DFT-r2SCAN gives Ba2CaWO6 (space group Fm-3m) a number of electrons in occupied 5p states per Ba atom of 5.9, a centroid of the occupied Ba 5p PDOS (E_VBM = 0) of -10.82 eV, a number of electrons in occupied 5d states per W atom of 3.1, a centroid of the occupied W 5d PDOS (E_VBM = 0) of -3.86 eV, a number of electrons in occupied 2p states per O atom of 5.1 and a centroid of the occupied O 2p PDOS (E_VBM = 0) of -1.82 eV.
DFT-r2SCAN predicts that monoclinic ScRuGa2 intermetallic (space group P2_1/m, no. 11) has a number of electrons in occupied 3d states per Sc atom of 1.8, a band center ε_3d − EF of occupied Sc states of -2.11 eV, a number of electrons in occupied 4d states per Ru atom of 7.5, a band center ε_4d − EF of occupied Ru states of -2.26 eV, a number of electrons in occupied 4s states per Ga atom of 1.1 and a band center ε_4s − EF of occupied Ga states of -6.97 eV.
DFT-r2SCAN gives monoclinic Rb3CmO4 (space group P2/c, no. 13) a number of electrons in occupied 4p states per Rb atom of 5.9, a centroid of the occupied Rb 4p PDOS (E_VBM = 0) of -10.72 eV, a Cm 6d PDOS per atom integrated over occupied states of 1.5, a centroid of the occupied Cm 6d PDOS (VBM set to zero) of -2.84 eV, a Cm 5f PDOS per atom integrated over occupied states of 6.8 and a centroid of the occupied Cm 5f PDOS (VBM set to zero) of -2.16 eV.
r2SCAN+U gives CsWH2F8 (space group P-1) a number of electrons in occupied 2p states per F atom of 5.6 and a centroid of the occupied F 2p PDOS (E_VBM = 0) of -5.08 eV.